Simulation summary

single Pt atom on freestanding pristine monolayer 1H-MoSe2 by HSE06+rVV10 on r2SCAN+rVV10 geometries (remark: the same calculation in r2SCAN+rVV10 missed its lab check; the top is a crossing of two electronic states) => energy relative to the free atom (at the transition state for passing through) -0.79 eV
electron-attachment-induced FCO loss from gas-phase C2F5COF giving C2F5⁻, parent molecule: pentafluoropropionyl fluoride by r2SCAN-D4//ωB97X-D3(BJ) (remark: not checked against measurements) => thermochemical threshold energy at 0 K 1.79 eV
Si(110) surface with each topmost Si atom capped by one hydrogen atom, reaction Si-H* + SiHCl3 → Si-SiHCl2* + HCl, surface cell area 1.25 nm², p = 10 Pa by transition-state theory on r2SCAN+rVV10 (remark: this method missed its lab check on sticking probabilities; with estimated vibrations) => log10 of the prefactor of the reaction from the adsorbed state in s⁻¹ (250 °C) 11.9, log10 of the rate constant of the reaction from the adsorbed state in s⁻¹ (250 °C) -12.1
surface reaction CH3C(O)2CHC(CH3)O_ads → CH3C(O)2CHC(CH2)O_ads + H_ads on single-crystal Mo(110) by harmonic transition-state theory on RPBE//rev-vdW-DF2 => log10 of the forward rate constant in s⁻¹ (200 °C) 8.1, log10 of the forward rate constant in s⁻¹ (300 °C) 8.9, log10 of the forward rate constant in s⁻¹ (400 °C) 9.5, log10 of the backward rate constant in s⁻¹ (300 °C, per site at unit coverages) 4.8
cubic BN (F-43m), slip by 1/6[11-2] on (111), glide set, hole-doped to 2×10²⁰ h⁺/cm³ by DFT (r2SCAN) (remark: not checked against measurements) => unstable stacking fault energy (relaxed only along the normal) 3435 mJ/m², fraction of the slip at the energy's maximum (relaxed only along the normal) 0.5, greatest restoring stress (relaxed only along the normal) 74.83 GPa, fault energy after the whole slip (relaxed only along the normal) 206 mJ/m²
Cl_Ti substitutional defect at the (131) twin boundary in C54-type TiSi2, in place of one titanium atom 0.9 Å off the boundary plane, one impurity atom per 0.73 nm², indexed with a < b < c by DFT (r2SCAN) (remark: not checked against measurements; the solute relaxes over 1 Å off that site) => segregation energy from a substitutional site in bulk TiSi2 (negative if bound) -0.41 eV
dissociation step *(CH3)2NNH2 → *N(CH3)2 + *NH2 on the (100) facet of TiN terminated by both N and Ti by harmonic transition-state theory on rev-vdW-DF2 (remark: this method missed its lab check on barriers) => log10 of the forward rate constant in s⁻¹ (200 °C) 9.6, log10 of the forward rate constant in s⁻¹ (300 °C) 10.2, log10 of the forward rate constant in s⁻¹ (400 °C) 10.7, log10 of the backward rate constant in s⁻¹ (300 °C, per site at unit coverages) -4.3, log10 of the reaction probability per collision from the gas (300 °C) 0.0
sapphire (Al2O3), Mg-for-Al substitution adjacent to interstitial H, charge -1, spin 1/2, about C3 symmetry, nucleus: Al with 6 O at 1.86 to 1.98 Å, 2.77 Å from the atom with the most spin, mean of 3 alike by DD-PBE0 on HSE06 geometries (remark: this charge is never the stable one; the isotropic part lacks core polarization) => isotropic ²⁷Al hyperfine coupling a -2.72 MHz, axial ²⁷Al hyperfine coupling b (A∥ = a + 2b) 0.72 MHz
cubic NiAl intermetallic (Pm-3m), slip by 1/2[1-11] on (110), 2% biaxial tensile strain in the plane by DFT (r2SCAN) => slip vector length 2.530 Å
Ge (Fd-3m), C on Ge's site at the coherent twin boundary on (111), charge 0 by r2SCAN (VASP) => Bader charge of C (on the site nearest the fault plane) -1.1 e, shortest C-Ge distance (on the site nearest the fault plane) 2.108 Å, displacement of C off its site (on the site nearest the fault plane) 0.01 Å, Bader charge of C (far from the fault) -1.1 e, shortest C-Ge distance (far from the fault) 2.110 Å, displacement of C off its site (far from the fault) 0.00 Å
ionizing collision of an electron with a free SiOFBr molecule producing SiOF + Br⁺ + 2e by PBE0-D3(BJ)//ωB97X-D3(BJ) (remark: not checked against measurements) => thermochemical threshold energy at 0 K 15.38 eV
amorphous ternary oxide containing indium and zinc in a mole ratio of 1 to 2, Zn atom (bonded to 4 O; 2.34 Å from the defect) at interstitial H (charge -1; as a hydroxyl; nearest metals Zn at 2.3 Å, Zn at 2.6 Å, Zn at 2.6 Å, Zn at 2.6 Å and Zn at 2.7 Å) by LAK on r2SCAN geometries (remark: such values missed their lab check; a learned potential made the glass; it may ionize in a larger cell; metals trap two of the electrons, and in HSE06 such forms are almost never as stable as charge +1) => quadrupole coupling C_Q of ⁶⁷Zn -18.9 MHz